{"formula": "AgCuZnSiTeSe3", "sg": "P1", "xc": "r2SCAN+D4", "excess enthalpy over a mechanical mixture of I-4 AgCuZnSiSe4 and I-4 AgCuZnSiTe4 [meV per atom]": 11.35}
{"formula": "AgCuZnSiTe2Se2", "sg": "P1", "xc": "r2SCAN+D4", "excess enthalpy over a mechanical mixture of I-4 AgCuZnSiSe4 and I-4 AgCuZnSiTe4 [meV per atom]": 12.14}